crystal	case	functional	remark	result
(110) surface of aluminum, initially bare, with 4.4 fluorine atoms added per square nanometer	recoil ejection of F from the surface, 0.90 nm² slab at 0 K, outermost F launched along the outward normal, 1 bond to substrate Al	r²SCAN	this method missed its lab check on differences between elements' cohesive energies	unrelaxed binding energy of F (cost of removal as a neutral atom, all atoms fixed) 7.05 eV
rearranged form of amorphous InGaZnO4 with OH, then modified (OH replaced by Br: 0.9 per nm²)	recoil ejection of Br from the surface, kick along the outward normal to the Br atom, which has 1 Br-In bond to the surface and is outermost, 1.16 nm² cell at 0 K	r²SCAN+rVV10 on r²SCAN geometries	not checked against measurements; a learned potential made the glass	unrelaxed binding energy of Br (cost of removal as a neutral atom, all atoms fixed) 4.00 eV
OH-covered α-Al₂O₃(0001), 15.3 bridging OH per nm²	recoil ejection of Al from the surface, momentum imparted along the outward normal to Al lying 1.76 Å below the uppermost atom and held to the surface by 6 Al-O bonds, 1.37 nm² surface cell at 0 K	HSE06 on r²SCAN geometries	not checked against measurements	unrelaxed binding energy of Al (cost of removal as a neutral atom, all atoms fixed) 17.85 eV